## Hf3CP [Cmcm], S_C center, 1-in-6 replacement
MS-PBEl results
remark: doubtful: it includes the strain energy of another functional's geometry
energy of substitution: -0.01 eV

## NbSn3S7Se [P3m1], In_Sn center (site 3 of 3), 1-in-9 replacement
rVV10 results
energy of substitution: 0.53 eV

## PdNb2S6 [C2/m], Bi_S center (site 2 of 3), 1-in-18 replacement
rVV10 results
energy of substitution: 1.92 eV

## Fr2KCdF6 [I4/m], O_F center (site 1 of 2), 1-in-18 replacement
r²SCAN+D3(BJ)-ATM results
remark: doubtful: it includes the strain energy of another functional's geometry
energy of substitution: 3.91 eV

## Pd2P [P31m], Zn_Pd center (11-fold site), 1-in-18 replacement
HSE06 results
energy of substitution: 0.91 eV

## UAu2Sn [R-3m], Ga_Sn center, 1-in-8 replacement
r2SCAN results
remark: doubtful: it includes the strain energy of another functional's geometry
energy of substitution: -1.72 eV

## Rb3FeO3 [C2/m], F substituting for O (5-fold site), 1 in 12
r2SCAN results
energy of substitution: -0.96 eV

## Cd2Ge2P3As [C2], Te substituting for As, 1 in 4
MACE-MPA-0 (machine-learned potential) results
energy of substitution: 0.22 eV

## Ga6Al2P7Sb [P1], Mg substituting for Al (next to 2 P and 2 Sb), 1 in 4
BLYP results
remark: doubtful: it includes the strain energy of another functional's geometry
energy of substitution: 0.59 eV

## BiSb3Te3 [C2/m], S_Te center (next to 3 Sb), 1-in-18 replacement
LDA results
remark: doubtful: it includes the strain energy of another functional's geometry
energy of substitution: -0.12 eV

## LaRu2Zn2C [P4/mmm], Si_C center, 1-in-4 replacement
SOGGA results
remark: doubtful: it includes the strain energy of another functional's geometry
energy of substitution: -0.26 eV

## Ru2O5 [C2/c], C_O center (site 3 of 3), 1-in-20 replacement
HSE06 results
energy of substitution: 3.88 eV

## chromium difluoride dioxide [P2_1/c], Se_O center (site 1 of 2), 1-in-16 replacement
rVV10 results
remark: doubtful: a label or description may not fit the structure that was computed
energy of substitution: 2.44 eV

## B2 CoGa [Pm-3m], As substituting for Ga, 1 in 16
PBEsol results
energy of substitution: 0.96 eV

## Hf3AlN2 [P63/mmc], Zn substituting for Al, 1 in 8
r2SCAN results
energy of substitution: 0.92 eV

## Sc3RuAl2 [P4/mmm], Ni substituting for Ru, 1 in 4
optB86b-vdW results
remark: doubtful: it includes the strain energy of another functional's geometry
energy of substitution: 0.44 eV